Calculated properties

PBE0-D3(BJ)//ωB97X-D3(BJ) gives the gas-phase dissociation CF3SF5 → SF5 + CF3 (parent molecule: trifluoromethylsulfur pentafluoride) (remark: not checked against measurements) an energy required to break the bond at T = 0 K of 2.53 eV.
CCSD(T)//ωB97X-D3(BJ) gives the gas-phase dissociation TiCpCl → TiCl + Cp (remark: not checked against measurements) an energy required to break the bond at T = 0 K of 4.88 eV.
B2GP-PLYP-D3(BJ)//ωB97X-D3(BJ) predicts that (COF)₂ → OCFCO + F (gas phase) (parent molecule: oxalyl fluoride) (remark: not checked against measurements) has an energy required to break the bond at T = 0 K of 4.85 eV.
B2GP-PLYP-D3(BJ)//ωB97X-D3(BJ) gives HfH₃Cl → HfH₃ + Cl (gas phase) (remark: not checked against measurements) an energy required to break the bond at T = 0 K of 5.64 eV.